DFT results

Task: estimate the r2SCAN+rVV10 result for the reaction AlMe2(OiPr) → AlMe(OiPr)* + Me* (dissociative adsorption) on clean ZnO(10-10) (wurtzite) (surface cell area 1.34 nm²).
Answer: length of the new Al-O bond in the product 1.81 Å and length of the new C-Zn bond in the product 1.96 Å

Task: estimate the DD-PBE0 on HSE06 geometries result for a hafnium–vacancy defect pair (Hf_Al–V_N) in 2H-AlN (charge -1, spin 1/2, about C1 symmetry, nucleus: Al with 3 N at 1.92 to 1.95 Å, 2.76 Å from the atom with the most spin).
Answer: quadrupole coupling eQVzz/h of ²⁷Al -8.68 MHz and net spin on the atom (in its Voronoi cell) 0.052 electrons

Task: estimate the r2SCAN+rVV10//rev-vdW-DF2 result for the reaction Ir(EtCp)(chd)* + H* → Ir(chd)* + EtCpH* on Ir(211) (EtCpH: 1-ethylcyclopentadiene, chd: 1,3-cyclohexadiene) (remark: this method puts whole depositions too far uphill; an adsorbate's ring lies on the surface, and has nearly left its metal).
Answer: reaction energy (each species adsorbed separately) -1.08 eV

Task: estimate the DFT-HSE06 result for Ni on Zr's site in monoclinic ZrO2 (P21/c) (charge +2, spin 1, about C1 symmetry, nucleus: O with 1 Ni at 1.86 Å and 2 Zr at 2.11 to 2.17 Å, 2.59 Å from the atom with the most spin) (remark: a lower, rearranged state exists).
Answer: isotropic ¹⁷O hyperfine coupling a -2.98 MHz, axial ¹⁷O hyperfine coupling b (A∥ = a + 2b) -3.19 MHz, quadrupole coupling eQVzz/h of ¹⁷O -8.12 MHz, field-gradient asymmetry η 0.13, net spin on the atom (in its Voronoi cell) 0.029 electrons and net s spin on the atom (in its PAW sphere) 0.001 electrons